## CH<sub>2</sub>CH(CH)O adsorbed on the Rh(100) surface
rev-vdW-DF2 results
remark: this method missed its lab check
formation energy (against CH4(g), H2O(g) and H2(g)): 3.00 eV

## ScAl [Pm-3m], Hf migration by the vacancy mechanism, on Sc's site, paired with a vacancy of Sc
RPBE on r2SCAN geometries results
remark: not checked against measurements; the whole cell distorts, so it may depend on the cell's size; activation energies built on it missed their lab check
migration barrier (in all three dimensions): 1.49 eV
top of the highest hop in which the guest moves (above the lowest guest-vacancy pair): 1.49 eV

## monoclinic zirconium oxide [P2<sub>1</sub>/c], (La<sub>Zr</sub>–N<sub>O</sub>) defect complex, charge +1, spin 1/2, on the O site with 3 Zr at a mean 2.09 Å, about C1 symmetry, nucleus: Zr with 7 O at 2.06 to 2.33 Å, 3.22 Å from the atom with the most spin
DD-PBE0 on HSE06 geometries results
remark: the isotropic part is numerically unsure by about 3 MHz; the isotropic part lacks core polarization
isotropic ⁹¹Zr hyperfine coupling a: -13.3 MHz

## polar orthorhombic (Pca21) Hf<sub>0.5</sub>Zr<sub>0.5</sub>O<sub>2</sub> with Mg on 6.25% of the cation sites and compensating vacancies on 3.12% of the O sites, clamped to the polar phase's (001) plane at -2% biaxial strain, in its own lowest orientation, one quasi-random Hf15Zr15Mg2O62 cell
HSE06 on r2SCAN+rVV10 geometries results
remark: not checked against measurements
highest filled level relative to the polar Pca21 film's (aligned at the anions): -0.08 eV
lowest empty level relative to the polar Pca21 film's (aligned at the anions): -0.16 eV

## rhombohedral bismuth(III) telluride [R-3m], Sc<sub>Bi</sub> defect, with the pure elements as reservoirs
rev-vdW-DF2 with HSE06 band edges results
remark: not checked against measurements
formation energy with Fermi level in mid gap: -2.29 eV
most stable charge with Fermi level in mid gap: 0.00 e

## tungsten mononitride (WN) [Pm-3m], Bi<sub>i</sub> migration
PBEsol on r2SCAN geometries results
remark: not checked against measurements
energy of the true interstitial above the lowest form, where it takes a host atom's site: 2.22 eV

## NiAl [Pm-3m], I trapped at a vacancy of Al, I next to 8 Ni and 6 Al
r2SCAN results
Bader charge of I: -0.38 e
Bader volume of I: 19.8 Å³

## amorphous indium-zinc oxide (1:2 In:Zn), Zn atom (bonded to 4 O; 3.15 Å from the defect) at an O vacancy with one H 2.5 Å away (charge -1; as H on metal; the missing O was bonded to 1 In and 3 Zn; the metals nearest to the vacant site are In at 1.6 Å, Zn at 1.8 Å, Zn at 1.8 Å, Zn at 2.1 Å and In at 3.4 Å)
r2SCAN results
remark: not checked against measurements; a learned potential made the glass; it may ionize in a larger cell; metals trap two of the electrons, and in HSE06 such forms are almost never as stable as charge +1; without the cell's charged background, about 0.2 eV higher per unit of positive charge; with the core hole its sign may differ
initial-state Zn 1s binding-energy shift (relative to its element's mean in the defect-free film): -0.36 eV
initial-state Zn 1s binding-energy shift (relative to the same atom without the defect): -0.08 eV

## amorphous multicomponent oxide with In, Ga and Zn cations in a mole ratio of 3:2:1, Zn atom (bonded to 4 O at 1.88 to 2.22 Å), defect-free, quenched sample 4
r2SCAN with semicore states results
remark: such values missed their lab check; a learned potential made the glass
quadrupole coupling C_Q of ⁶⁷Zn: -29.1 MHz

## α-cristobalite SiO<sub>2</sub>(101) surface with 4.9 single silanol groups per nm², In atom (in C4H10InO3; bonded to O and C, and to 2 O of the surface) of the adsorbed product of the step O-InEt2* + O3 → O-InEt(OOOEt)* (earlier: InEt3 binds at O-H and loses Et as C2H6), coverage 0.61 per nm²
r2SCAN on r2SCAN+rVV10 geometries results
remark: the product may have lower forms
Bader charge of In (ground state): 1.62 e
Bader charge of In (with the core hole, counting its charge): 2.04 e
adsorbate's gain of Bader electrons with the core hole (which overstates the charge transfer): 0.19

## theta-aluminium oxide, (Ga<sub>Al</sub>–H<sub>i</sub>) defect complex, charge 0, spin 1/2, on the Al site with 4 O at a mean 1.77 Å, about C1 symmetry, nucleus: O with 1 Ga at 1.89 Å and 3 Al at 1.93 to 1.98 Å, 2.28 Å from the atom with the most spin
HSE06 results
remark: this charge is never the stable one
principal ¹⁷O hyperfine value (smallest in size): -26.0 MHz
principal ¹⁷O hyperfine value (middle in size): -26.1 MHz
principal ¹⁷O hyperfine value (largest in size): -45.5 MHz
core-polarization part of the isotropic ¹⁷O hyperfine coupling: 4.66 MHz

## CuAu-I ordered In<sub>0.5</sub>Ga<sub>0.5</sub>As, Re<sub>Ga</sub> defect, net spin 1 μB at charge +1 and 0 μB at charge 0
r2SCAN results
remark: one charge would lose its carrier to a band
mass-weighted displacement ΔQ between the charge states (+1/0): 1.09 amu^½ Å
largest displacement of an atom between the charge states (+1/0): 0.03 Å